First-principles data

α-Al2O3 (R-3c), C on O's site next to Ga on Al's site, charge +1, spin 1/2, about C1 symmetry, nucleus: O with 4 Al at 1.85 to 2.17 Å, 2.5 Å from the atom with the most spin by PBEsol on HSE06 geometries (remark: this charge is never the stable one) => ¹⁷O hyperfine coupling (A_xx + A_yy + A_zz)/3 -23.0 MHz, axial component of the ¹⁷O hyperfine tensor, (A∥ − A_iso)/2 -10.2 MHz, ¹⁷O nuclear quadrupole coupling e²Qq/h 1.95 MHz, N↑ − N↓ in the atom's Voronoi cell 0.065 electrons
monoclinic ZrO2 (P2_1/c, No. 14), Zr-site Mn (MnZr), charge +2, spin 1/2, about C1 symmetry, nucleus: O with 3 Zr at 2.06 to 2.14 Å, 5.3 Å from the atom with the most spin by HSE06 (remark: the ground state is unsure; may be spin-contaminated) => ¹⁷O hyperfine coupling (A_xx + A_yy + A_zz)/3 10.3 MHz, axial component of the ¹⁷O hyperfine tensor, (A∥ − A_iso)/2 11.8 MHz, ¹⁷O nuclear quadrupole coupling e²Qq/h -0.60 MHz, η_Q 0.85, N↑ − N↓ in the atom's Voronoi cell -0.069 electrons, s-projected spin magnetization within the atom's PAW sphere -0.002 electrons